{"compound": "Cd2AsPSe6", "space_group": "R3", "method": "PET-OMAD-S+D3(BJ) (machine-learned potential)", "formation energy from the elements [eV per atom]": -0.19}
{"compound": "trigonal AlIn₅N₆", "space_group": "P3m1, #156", "system": "O_N (site 4 of 6), substitution level 1/24", "method": "PBE", "remark": "doubtful: the moment doesn't fit the electron count, so bands are partly filled on this k-mesh", "total spin magnetic moment of the cell [Bohr magnetons]": 0.563, "maximum local spin moment [Bohr magnetons]": 0.019}
{"compound": "HfO2", "space_group": "Pca21", "system": "(100) surface, 10.5 Å film", "method": "HSE03", "E_vac − E_VBM [eV]": 7.99}
{"compound": "Zr2SiGe", "space_group": "P21/m", "system": "(010) surface, 3.9 Å film", "method": "PBE", "specific surface energy [J m⁻²]": 1.70}
{"compound": "TaO2", "space_group": "I41/amd", "system": "(110) surface, 4.3 Å film", "method": "MACE-MPA-0 (machine-learned potential)", "specific surface energy [J m⁻²]": 1.75}
{"compound": "monoclinic IrPt (100)", "space_group": "C2/m, #12", "system": "film 13.5 angstroms in thickness", "method": "MACE-MPA-0 (machine-learned potential)", "specific surface energy [J m⁻²]": 1.98}
{"compound": "monoclinic CoF₄Li (010)", "space_group": "P2₁/c, #14", "system": "film 9.6 angstroms in thickness", "method": "r2SCAN+rVV10", "remark": "not the ground state", "electron affinity (EA) [eV]": 7.50}
{"compound": "Mg2H2O3", "space_group": "P-3m1", "system": "sheet, 1 layer", "method": "PBEsol+D3", "calculated lowest direct bandgap [eV]": 2.800}